Computed values

r2SCAN meta-GGA run on Zn2Ni6Ge (P-62m) finished: electric field gradient V_zz at Zn = 4.95 ×10²¹ V/m², electric field gradient asymmetry η at the zinc nucleus = 0.00, Zn quadrupolar coupling constant C_Q (absolute value) = 14.6 MHz, highest nuclear quadrupole resonance frequency of zinc = 4.38 MHz, electric field gradient V_zz at Ge = 8.62 ×10²¹ V/m², electric field gradient asymmetry η at the germanium nucleus = 0.00
r2SCAN meta-GGA run on SnVNb2 (P4_2/mmc) finished: electric field gradient V_zz at Nb = 5.28 ×10²¹ V/m², electric field gradient asymmetry η at the niobium nucleus = 0.58, Nb quadrupolar coupling constant C_Q (absolute value) = 40.9 MHz, highest nuclear quadrupole resonance frequency of niobium = 6.62 MHz, electric field gradient V_zz at V = -0.43 ×10²¹ V/m², electric field gradient asymmetry η at the vanadium nucleus = 0.00
r2SCAN meta-GGA run on Ni4ErP2 (P4_2/mnm) finished: electric field gradient V_zz at Ni = -1.54 ×10²¹ V/m², electric field gradient asymmetry η at the nickel nucleus = 0.26, Ni quadrupolar coupling constant C_Q (absolute value) = 6.05 MHz, highest nuclear quadrupole resonance frequency of nickel = 3.06 MHz, electric field gradient V_zz at P = 2.21 ×10²¹ V/m², electric field gradient asymmetry η at the phosphorus nucleus = 0.66
r2SCAN+U run on Fe2LaBaO6 (P4/mmm) finished: electric field gradient V_zz at Ba = 2.82 ×10²¹ V/m², electric field gradient asymmetry η at the barium nucleus = 0.00, Ba quadrupolar coupling constant C_Q (absolute value) = 16.1 MHz, highest nuclear quadrupole resonance frequency of barium = 8.03 MHz, electric field gradient V_zz at La = -1.14 ×10²¹ V/m², electric field gradient asymmetry η at the lanthanum nucleus = 0.00
r2SCAN+rVV10 run on ScAgRbCl5 (C2/c) finished: electric field gradient V_zz at Rb = -3.43 ×10²¹ V/m², electric field gradient asymmetry η at the rubidium nucleus = 0.68, Rb quadrupolar coupling constant C_Q (absolute value) = 11.1 MHz, highest nuclear quadrupole resonance frequency of rubidium = 5.95 MHz, electric field gradient V_zz at Ag = 5.92 ×10²¹ V/m², electric field gradient asymmetry η at the silver nucleus = 0.54
r2SCAN meta-GGA run on Zr2Gd2O7 (C2/m) finished: electric field gradient V_zz at Gd = -14.7 ×10²¹ V/m², electric field gradient asymmetry η at the gadolinium nucleus = 0.34, Gd quadrupolar coupling constant C_Q (absolute value) = 451 MHz, highest nuclear quadrupole resonance frequency of gadolinium = 229 MHz, electric field gradient V_zz at Zr = -3.42 ×10²¹ V/m², electric field gradient asymmetry η at the zirconium nucleus = 0.93
r2SCAN+rVV10 run on Zn3YSb3 (P6_3/mmc) finished: electric field gradient V_zz at Y = 1.71 ×10²¹ V/m², electric field gradient asymmetry η at the yttrium nucleus = 0.00
r2SCAN meta-GGA run on Mg12Ba2Ge7 (P-3) finished: electric field gradient V_zz at Ba = -5.73 ×10²¹ V/m², electric field gradient asymmetry η at the barium nucleus = 0.00, Ba quadrupolar coupling constant C_Q (absolute value) = 32.7 MHz, highest nuclear quadrupole resonance frequency of barium = 16.3 MHz
r2SCAN+rVV10 run on LaC (C2/m) finished: electric field gradient V_zz at La = -11.0 ×10²¹ V/m², electric field gradient asymmetry η at the lanthanum nucleus = 0.99, La quadrupolar coupling constant C_Q (absolute value) = 55.0 MHz, highest nuclear quadrupole resonance frequency of lanthanum = 10.5 MHz, electric field gradient V_zz at C = -4.13 ×10²¹ V/m², electric field gradient asymmetry η at the carbon nucleus = 0.10
r2SCAN meta-GGA run on Al4Ti8C3O (P-3m1) finished: electric field gradient V_zz at O = -1.09 ×10²¹ V/m², electric field gradient asymmetry η at the oxygen nucleus = 0.00, O quadrupolar coupling constant C_Q (absolute value) = 0.676 MHz, highest nuclear quadrupole resonance frequency of oxygen = 0.203 MHz
r2SCAN meta-GGA run on Y2Ni4Zn5 (Fmmm) finished: electric field gradient V_zz at Y = 11.5 ×10²¹ V/m², electric field gradient asymmetry η at the yttrium nucleus = 0.00, electric field gradient V_zz at Ni = 2.13 ×10²¹ V/m², electric field gradient asymmetry η at the nickel nucleus = 0.59, Ni quadrupolar coupling constant C_Q (absolute value) = 8.36 MHz, highest nuclear quadrupole resonance frequency of nickel = 4.41 MHz
r2SCAN+U run on Al9Fe2Si4O24 (C2/m) finished: electric field gradient V_zz at Fe = -8.76 ×10²¹ V/m², electric field gradient asymmetry η at the iron nucleus = 0.20, electric field gradient V_zz at Si = 0.54 ×10²¹ V/m², electric field gradient asymmetry η at the silicon nucleus = 0.41